First-principles data

With r2SCAN, we obtain for ErNiSi3 [Cmmm] an energy of formation of -0.7 eV per atom.